1. the gas-phase dissociation InMe3(PH3) → InMe2(PH3) + CH3: PBE0-D3(BJ)//ωB97X-D3(BJ) (remark: not checked against measurements) ΔE_diss(0 K) 2.65 eV
2. amorphous Zn2SiO4, reaction Si-O + H2O → Si-OH + H-O of one molecule with one Si-O bond, at one 1.62 Å bond picked for a low transition state, with the attacked Si bonded to 4 O, and the leaving O to 1 Si and 2 Zn at angles of 95° and 142° to the bond: rev-vdW-DF2 on r2SCAN+rVV10 geometries (remark: barely checked against measurements; a learned potential made the glass; other bonds change too; probably about 0.2 eV too low, to judge by coupled cluster on molecules; the search is unsure in glasses with a metal; the attacked bond doesn't fully break; includes a lasting rearrangement of the glass) saddle-point energy (isolated molecule + pristine glass taken as zero) 0.09 eV
3. surface reaction NH₃(ads) + Cl(ads) → NH₂(ads) + HCl(ads) on Mo(110) bearing 8.9 preadsorbed Cl per nm², slab cell with a surface area of 1.12 nm²: rev-vdW-DF2 (remark: this method missed its lab check on clean surfaces' barriers; the barrier may be too high, as the path starts above the reactants' lowest state; the layer rearranges into a higher form than its reference, and a lower one may exist; it binds differently on the clean surface; the clean surface's value is doubtful) coverage-induced shift of the transition-state energy from its clean-surface value, both relative to the gas phase 1.63 eV
4. bare W(110) slab, reaction WOCl4 → WOCl3* + Cl* at a full inhibitor layer of butanethiol (bound by BuSH → C4H9* + S* + ½ H2; 2.7 per nm²), in-plane cell area 1.48 nm²: optB88-vdW//r2SCAN+rVV10 (remark: not checked against measurements; an unconfirmed saddle; the adsorbed precursor is ionized, so this holds only at about one per cell; the inhibitors move aside, over an unknown barrier; the top may be a constrained point on the way into the layer) activation barrier relative to the adsorbed state 0.59 eV